According to BEEF-vdW, FeNi7 in Fm-3m, no. 225 has a calculated band gap of 0.00 eV.
According to HSE12+SOC, LaAgZnGa2 in I-4m2 has a calculated band gap of 0.00 eV.
According to hybrid DFT (HSE06), RuPtAgAl in F-43m, no. 216 has a calculated band gap of 0.00 eV.
At the vdW-DF3-opt1 level, Ta2V2CN in P-3m1, no. 164 shows a calculated band gap of 0.00 eV.
At the r2SCANh level, Na2BeGeSe4 in I-4, no. 82 shows a calculated band gap of 2.97 eV.
At the DFT (r2SCAN) level, W4Mo in P-1, no. 2 shows a calculated band gap of 0.00 eV.
At the hybrid DFT (HSE06) level, CdAlAsS in R3m shows a calculated band gap of 2.16 eV.
According to DFT-LDA, ZnAlBS4 in I-4, no. 82 has a calculated band gap of 2.86 eV.